r2SCAN predicts that a F dopant on an O site neighboring a N dopant on an O site (FO–NO) in rhombohedral perovskite LaAlO$_3$ (charge 0, atom: Al with 4 O at 1.83 to 1.90 Å, 1 N at 1.88 Å and 1 F at 2.08 Å, 1.9 Å from the defect) has an Al Bader charge q (ground state) of 2.50 e and a Δq$_{Bader}$(Al) relative to the pristine bulk of -0.02 e. r2SCAN on HSE06 geometries gives a N dopant on an O site neighboring a Ti dopant on a Zr site (NO–TiZr) in baddeleyite (ZrO$_2$) (charge +2, spin 1/2, on the O site with 3 Zr at a mean 2.09 Å, about C1 symmetry, nucleus: Zr with 7 O at 2.02 to 2.29 Å, 3.07 Å from the atom with the most spin) (remark: hardly checked against measurements for such a metal; the isotropic part is numerically unsure by about 3 MHz; the isotropic part lacks core polarization; in a test radical the isotropic part was over 25% off the all-electron value) a ⁹¹Zr isotropic hyperfine coupling constant of -19.6 MHz. HISS predicts that Al vacancy close to the Al$_{0.25}$Ga$_{0.75}$N(0001)/Al$_2$O$_3$ interface (3.4 Å into the Al0.25Ga0.75N from interface 1, the Ga face, (0001), of Al0.25Ga0.75N against Al2O3, at a site bonded to 4 N) (remark: one site in one model; the same calculation in HSE06 missed its lab check) has an ε(0/-1) − E$_{VBM}$, Al$_{0.25}$Ga$_{0.75}$N of 1.84 eV, an ε(-1/-2) − E$_{VBM}$, Al$_{0.25}$Ga$_{0.75}$N of 2.36 eV and an ε(-2/-3) − E$_{VBM}$, Al$_{0.25}$Ga$_{0.75}$N of 3.01 eV. HSE06 ΔSCF on r2SCAN+rVV10 geometries predicts that an O atom (in C2H6AlO; bonded to C and Al; accepting an H bond from O) of the adsorbed product of the step O-AlMe2* + H2O2 → O-AlMe(OMe)* + H2O (earlier: AlMe3 monomer binds at O-H and loses Me as CH4) on surface-hydroxylated (0001) α-Al$_2$O$_3$ (areal density of bridging OH = 15.3 nm⁻²) (coverage 0.73 per nm²) (remark: its lab check passed, but had no case like this; the product may have lower forms) has an O 1s binding energy (referenced to the vacuum level of the adsorbate-free surface, calibrated to one measured line) of 535.39 eV and an E$_B$(O 1s) − E$_B$(substrate O 1s) of 1.24 eV. RPBE on r2SCAN geometries gives a Ta dopant on a Si site (TaSi) in RhSi [Pnma] (remark: not checked against measurements) a solution energy of Ta relative to bulk Ta and bulk Si of 2.03 eV. DD-PBE0 on HSE06 geometries predicts that an In dopant on a Ga site neighboring a Li dopant on a Ga site (InGa–LiGa) in wurtzite GaN [P6$_3$mc] (charge -1, spin 1/2, about Cs symmetry, nucleus: Ga with 4 N at 1.93 to 1.97 Å, 1.94 Å from the atom with the most spin) has a ⁶⁹Ga nuclear quadrupole coupling eQV_zz/h of 15.5 MHz and a spin density integrated over the atom's Voronoi cell of -0.007 electrons. PBE0-D3(BJ)/SMD//B3LYP-D4 with 12 explicit outer waters predicts that the acid dissociation equilibrium [Fe(C$_3$H$_4$N$_2$)$_2$(H$_2$O)$_4$]³⁺ ⇌ [Fe(C$_3$H$_4$N$_2$)$_2$(OH)(H$_2$O)$_3$]²⁺ + H⁺ in water (ligand, in any protonation state: pyrazole) (remark: the same calculation in ωB97M-V/SMD missed its lab check; the method's mean absolute error on like measurements is 2.2 log units) has an acid ionization constant (pK_a) at 25 °C of 0.8. PBE0-D3(BJ) on r2SCAN+rVV10 geometries predicts that the reaction C-C + HBr → C-Br + H-C of one molecule with one C-C bond in amorphous hydrogenated carbon (a-C:H) containing 36 at.% hydrogen (C$_{96}$H$_{54}$ model) (at one 1.58 Å bond picked for a low transition state, with the attacked C bonded to 4 C, and the leaving C to 1 H and 2 C at angles of 110° and 125° to the bond) (remark: the same calculation in r2SCAN+rVV10 missed its lab check on reaction energies; the glass is a bond-switching model) has an E(product) − E(empty glass) − E(free molecule) of 0.21 eV. r2SCAN predicts that an O atom (bonded to 1 In, 1 Ga and 2 Zn at 1.86 to 2.14 Å) in a-InGaZnO (In:Ga:Zn = 1:1:2) (defect-free, quenched sample 7) (remark: such values missed their lab check; a learned potential made the glass) has a ¹⁷O quadrupolar coupling constant C_Q of -3.99 MHz and an asymmetry η$_Q$ of the quadrupole coupling tensor of 0.56. r2SCAN gives a Zn atom (bonded to 4 O; to 5 O without the defect; 3.68 Å from the defect) at interstitial H (charge +1; as a hydroxyl; nearest metals Zn at 2.3 Å, Zn at 2.5 Å, Ga at 2.6 Å, Zn at 2.8 Å and Zn at 2.9 Å) in amorphous Ga-Zn mixed oxide with a molar Ga-to-Zn ratio of 1:2 (remark: such values missed their lab check; a learned potential made the glass) a zinc-67 quadrupolar coupling C_Q of 15.4 MHz and an asymmetry η$_Q$ of the quadrupole coupling tensor of 0.71. r2SCAN gives a F interstitial defect (F$_\text{i}$) in NbC [Fm-3m] (most stable site, F takes a site of C and pushes that atom out, F next to 6 Nb and 4 C, host C displaced off the lattice sites) a QTAIM atomic charge q(F) of -0.89 e and a F Bader volume of 9.7 Å^3. rev-vdW-DF2 gives the reaction Ru(EtCp)2* → Ru(EtCp)* + (EtCp)* on Ru(0001) precovered with 3.8 CO per nm² (1.59 nm² cell) (remark: this method missed its lab check on clean surfaces' barriers; the clean surface's value is doubtful; the saddle is mainly another motion than the bond's breaking) a transition-state energy relative to that on the clean surface, both referenced to the gas phase of -0.71 eV.